DFT results

Compound & Case & Theory & Remark & Result \\
\hline
Si_db (back-bonded to three O) near the interface of a nitrided SiO$_{2}$ film on a Si(110) substrate & 6.1 Å into the amorphous SiO2 from interface 1, total charge 0, reaction: Si• + H2 → Si-H + H & r2SCAN+rVV10 + transition-state theory with a kT/h prefactor & one path at one site in one model; the same calculation in HSE06 missed its lab check & log₁₀ of the forward reaction rate (s⁻¹) including zero-point energy at 125 °C 8.6; log₁₀ of the forward reaction rate (s⁻¹) including zero-point energy at 400 °C 10.6 \\
(Si2Ga)≡N• dangling bond near the Si$_{3}$N$_{4}$/polar GaN interfaces & 1.1 Å into the amorphous Si3N4 from interface 1, the Ga face, (0001), of GaN against Si3N4, total charge 0, reaction: N-H + H′2 → N-H′ + HH′ & HSE06 + transition-state theory with a kT/h prefactor & one path at one site in one model; not checked against measurements & log₁₀ of the forward reaction rate (s⁻¹) including zero-point energy at 125 °C -23.8; log₁₀ of the forward reaction rate (s⁻¹) including zero-point energy at 400 °C -8.5; log10(k$_{rev}$/s⁻¹) with zero-point energy correction at 125 °C -23.8; log10(k$_{rev}$/s⁻¹) with zero-point energy correction at 400 °C -8.5 \\
Si dangling bond (three C back bonds) near the interface of SiO$_{2}$ with the polar faces of 4H-SiC & 0.8 Å into the 4H-SiC from interface 1, the Si face, (0001), of 4H-SiC against SiO2, total charge 0, reaction: Si-H + NH3 → Si-NH2 + H2 & r2SCAN+rVV10 + transition-state theory with a kT/h prefactor & one path at one site in one model; the bonds that change differ from those named; a higher saddle may be missing; not checked against measurements & log₁₀ of the forward reaction rate (s⁻¹) including zero-point energy at 125 °C -10.4; log₁₀ of the forward reaction rate (s⁻¹) including zero-point energy at 400 °C -0.6; log10(k$_{rev}$/s⁻¹) with zero-point energy correction at 125 °C -11.7; log10(k$_{rev}$/s⁻¹) with zero-point energy correction at 400 °C -1.4 \\
near-interface Si dangling bond (back bonds: 2 Si, 1 O) in a HfO$_{2}$/SiO$_{2}$/Si(001) stack & 0.6 Å into the Si from interface 1, the upper (001) face of Si against SiO2, total charge 0, reaction: Si• + HCl → Si-Cl + H & HISS + transition-state theory with a kT/h prefactor & one path at one site in one model; the released atom ends up bonded, not free; not checked against measurements & log₁₀ of the forward reaction rate (s⁻¹) including zero-point energy at 125 °C 7.3; log₁₀ of the forward reaction rate (s⁻¹) including zero-point energy at 400 °C 9.8 \\
O vacancy in the vicinity of the a-InGaZnO$_{4}$/a-SiO$_{2}$ interface (model no. 2) & 0.5 Å into the amorphous InGaZnO4 from interface 2, total charge +2, reaction: H in the O vacancy + H on a nearby anion → the vacancy + H2 & HISS + transition-state theory with a kT/h prefactor & one path at one site in one model; an end point may not be fully relaxed; more than one step, with one saddle converged; not checked against measurements & log₁₀ of the forward reaction rate (s⁻¹) including zero-point energy at 125 °C -17.3; log₁₀ of the forward reaction rate (s⁻¹) including zero-point energy at 400 °C -4.7 \\
vacant O site near the interface of orthorhombic-phase Hf$_{0.5}$Zr$_{0.5}$O$_{2}$(100) on amorphous SiO$_{2}$ & 1.8 Å into the amorphous SiO2 from interface 1, total charge 0, reaction: Si-Si + H2 → Si-H + H-Si & HISS + transition-state theory with a kT/h prefactor & one path at one site in one model; may include a change elsewhere in the stack; not checked against measurements & log₁₀ of the forward reaction rate (s⁻¹) including zero-point energy at 125 °C -18.9; log₁₀ of the forward reaction rate (s⁻¹) including zero-point energy at 400 °C -5.7 \\
oxygen vacancy (V_O) close to the interface between amorphous Al$_{2}$O$_{3}$ and amorphous InGaZn$_{4}$O$_{7}$ & 0.2 Å into the amorphous InGaZn4O7 from interface 2, total charge 0, reaction: the O vacancy + H2 → 2 H on its cations & RPBE + transition-state theory with a kT/h prefactor & one path at one site in one model; not checked against measurements & log₁₀ of the forward reaction rate (s⁻¹) including zero-point energy at 125 °C 3.9; log₁₀ of the forward reaction rate (s⁻¹) including zero-point energy at 400 °C 7.8; log10(k$_{rev}$/s⁻¹) with zero-point energy correction at 125 °C 1.8; log10(k$_{rev}$/s⁻¹) with zero-point energy correction at 400 °C 6.6 \\
SiO$_{2}$ on Si$_{0.75}$Ge$_{0.25}$(001) coherently strained to Si & Si dangling bond (backed by two Si and one Ge, a centre of the Pb family) near the interface, 0.9 Å into the Si0.75Ge0.25 from interface 1, total charge -1, reaction: Si-H → H in one of that atom's back bonds & HSE06 + transition-state theory with a kT/h prefactor & one path at one site in one model; a carrier stays in the bands, so the reacting atoms have another charge; this method missed its lab check & log₁₀ of the forward reaction rate (s⁻¹) including zero-point energy at 125 °C -9.5; log₁₀ of the forward reaction rate (s⁻¹) including zero-point energy at 400 °C -0.1 \\
dangling bond of Ge3≡Ge• type near the Ge(001)/GeO$_{2}$ interface & 1.5 Å into the Ge from interface 2, total charge 0, reaction: Ge-H → H in one of that atom's back bonds & HSE06 + transition-state theory with a kT/h prefactor & one path at one site in one model; the bonds that change differ from those named; not checked against measurements & log₁₀ of the forward reaction rate (s⁻¹) including zero-point energy at 125 °C -0.2; log₁₀ of the forward reaction rate (s⁻¹) including zero-point energy at 400 °C 5.4; log10(k$_{rev}$/s⁻¹) with zero-point energy correction at 125 °C 7.9; log10(k$_{rev}$/s⁻¹) with zero-point energy correction at 400 °C 10.2 \\
oxygen vacancy (V_O) close to the interface between amorphous La$_{2}$O$_{3}$ and amorphous SiO$_{2}$ & 1.8 Å into the amorphous La2O3 from interface 1, total charge +2, reaction: H in the O vacancy + H on a nearby anion → the vacancy + H2 & HISS + transition-state theory with a kT/h prefactor & one path at one site in one model; an end point may not be fully relaxed; may include a change elsewhere in the stack; not checked against measurements & log₁₀ of the forward reaction rate (s⁻¹) including zero-point energy at 125 °C 4.4; log₁₀ of the forward reaction rate (s⁻¹) including zero-point energy at 400 °C 8.1 \\
dangling bond of Si3≡Si• type near the Si(001)/Si$_{2}$N$_{2}$O interface & 1.0 Å into the Si from interface 2, total charge 0, reaction: Si• + H2 → Si-H + H & r2SCAN+rVV10 + transition-state theory with a kT/h prefactor & one path at one site in one model; the released atom ends up bonded, not free; an end point may not be fully relaxed; the same calculation in HSE06 missed its lab check & log₁₀ of the forward reaction rate (s⁻¹) including zero-point energy at 125 °C 4.8; log₁₀ of the forward reaction rate (s⁻¹) including zero-point energy at 400 °C 8.3 \\
a Ge dangling bond (backed by three Ge) near the interface of SiO2 on Ge(001) & 0.7 Å into the Ge from interface 1, total charge 0, reaction: Ge• + HF → Ge-F + H & r2SCAN+rVV10 + transition-state theory with a kT/h prefactor & one path at one site in one model; the released atom ends up bonded, not free; an end point may not be fully relaxed; not checked against measurements & log₁₀ of the forward reaction rate (s⁻¹) including zero-point energy at 125 °C -6.9; log₁₀ of the forward reaction rate (s⁻¹) including zero-point energy at 400 °C 1.4; log10(k$_{rev}$/s⁻¹) with zero-point energy correction at 125 °C -0.8; log10(k$_{rev}$/s⁻¹) with zero-point energy correction at 400 °C 5.1 \\